First-principles data

* monoclinic ZrO2 (space group P21/c), Si on Zr's site next to a vacancy of O, charge 0, on the O site with 3 Zr at 2.05 to 2.16 Å, atom: Zr with 6 O at 2.02 to 2.18 Å, 2.2 Å from the defect: PBEsol ΔSCF on r²SCAN geometries (remark: such values missed their lab check, which had only other elements) core-level Zr 3d binding-energy shift (relative to the perfect crystal) 0.09 eV
* bilayer of a-ZrO2 on top of a-Al2O3, Zr atom (bonded to 4 O at 1.94 to 2.01 Å; 2.4 Å from the defect's centre; 1.1 Å into the amorphous ZrO2 from the interface) at an O vacancy (charge +2; 1.1 Å into the amorphous Al2O3 from the interface) in a stack: HSE06 ΔSCF (remark: atoms' shifts narrowly missed their lab check; one small model of the interface) core-level Zr 3d binding-energy shift (relative to the same atom without the defect) 0.62 eV